Simulation summary

crystal	space group	system	theory	remark	work function [eV]
La4In2O	I4/mmm	(100) slab, 7.3 Å film	r2SCAN+D3(BJ)	-	2.7
Hf2CrN3	I4/mmm	(001) slab, 19.7 Å film	HSEsol	doubtful: this k-mesh is coarse for a metal	1.7
PtPdTe2Se2	P2_1/c	(010) slab, 16.3 Å film	r2SCAN	-	5.0
Co3CuAl2	P4mm	(110) slab, 5.9 Å film	PBEsol	-	4.8